DFT (r2SCAN) predicts that Ga$_{Si}$ (site 3 of 4) in monoclinic Pt$_{3}$PdSi$_{4}$ [Pm] (1 of 16 replaced) has a density of states within about 0.4 eV of the Fermi level of 0.235 states/eV per atom. DFT-PBE gives V$_{Ru}^{×}$ (site 4 of 5) in orthorhombic Ru$_{5}$Pt$_{3}$ [Pmm2] (periodic cell with 32 atoms) a density of states within about 0.4 eV of the Fermi level of 1.195 states/eV per atom. EDIP (force field) gives V$_{Si}^{×}$ (site 4 of 4) in monoclinic silicon [C2/m] (48-atom supercell, referenced to the pure elements) a formation energy of 2.16 eV. DFT (r2SCAN) predicts that rhombohedral NaYbS$_{2}$ (11-20) [R-3m] (3.9 Å thin film) has a mean distance to the nearest neighbour of 2.577 Å, a distance between the film's outermost nuclei of 2.171 Å and a shortest distance between two atoms of 2.513 Å. r²SCAN+rVV10 gives a 2D form of orthorhombic PbSn$_{3}$O$_{4}$ [Amm2] (1 monolayer) (remark: doubtful) an ionization potential of 5.64 eV. rev-vdW-DF2 predicts that the (110) surface of HfTiN2 [P4/mmm] (6.6 Å film) has a work function of 2.71 eV. SCAN predicts that NbSeSBr2 [#8] (remark: doubtful: it includes the strain energy of another functional's geometry) has a formation energy of -0.98 eV/atom. DFT (r2SCAN) predicts that a neutral Si vacancy (site 1 of 4) in ZrTiSi4 [Amm2] (30-atom cell) has a density of states within about 0.4 eV of the Fermi level of 0.280 states/eV per atom. DFT-PBEsol gives V$_{Rb}^{×}$ in rhombohedral CsRbH$_{2}$ [R-3m] (periodic cell with 28 atoms) a mean outward shift of the defect site's first shell of neighbours of 0.355 Å and a largest shift of a host atom of 0.367 Å. RPBE predicts that wurtzite boron phosphide (11-20) (4.7 Å thin film) has an electron affinity of 5.48 eV. DFT (LDA) gives In4SbAsP2 [P-42m] a calculated band gap of 0.00 eV. DFT-PBE gives Cu3Au-type MnNi$_{3}$ (111) (8.1 Å thin film) (remark: doubtful: it includes the strain energy of another functional's geometry) a surface energy of 2.01 J/m2. vdW-DF-cx predicts that a 2D form of 2H-tungsten ditelluride (3 ML) has an ionization potential of 4.77 eV. DFT-PBEsol predicts that rutile-type palladium(II) fluoride (001) [P4$_{2}$/mnm] (8.7 Å thin film) has a surface energy of 0.60 J/m2. DFT (LDA) predicts that trigonal TiMo$_{2}$WFe$_{8}$ [P3m1] has a formation energy of -0.23 eV/atom. r²SCAN+rVV10 predicts that MoSi2-type Hf$_{2}$Cu (110) [I4/mmm] (4.4 Å thin film) has a calculated band gap of 0.00 eV. DFT-PBEsol predicts that rutile magnesium fluoride has a lattice constant a of 4.625 Å, a lattice constant c of 3.055 Å, a density of 3.166 g/cm³, a mean distance to the nearest neighbour of 1.984 Å and a shortest distance between two atoms of 1.984 Å. In experiments on it, a = 4.623, c = 3.052 Å (rutile, single crystal, 298 K, single-crystal X-ray diffraction) and the density is 3.17 g/cm³ (sellaite). optB88-vdW predicts that a 2D form of 2H-cadmium iodide [P-3m1] (2 ML) has an ionization potential of 6.47 eV. PBE+D3(BJ) predicts that triclinic Sb$_{4}$S$_{3}$Te$_{3}$ [P1] has an electron effective mass of 0.24 m_e. DFT (LDA) predicts that a neutral Cu interstitial in HfSSe [P3m1] (36-atom cell, from the pure elements) (remark: doubtful: it includes the strain energy of another functional's geometry) has a formation energy of 0.56 eV. PET-OMAD-S (machine-learned potential) gives β-bismuth oxide (001) (5.5 Å thin film) a surface energy of 0.55 J/m2. PBE+D3(BJ) gives a 2D form of monoclinic TaSnSe$_{4}$ [P2/m] (1 monolayer) a density of states within about 0.2 eV of the Fermi level of 0.424 states/eV per atom. DFT-PBE predicts that the (100) surface of Al2GaAs3 [I-4m2] (4.0 Å film) has an electron affinity of 3.71 eV. DFT-PBE gives rhombohedral antimony (10-11) [R-3m] (10.8 Å thin film) a surface energy of 0.27 J/m2.